Calculated properties

According to MACE-MPA-0 (machine-learned potential), ordered AlP0.75As0.25 [Cm] (+2.4% biaxial strain parallel to (001)) has an atomic volume of 21.8 A^3/atom.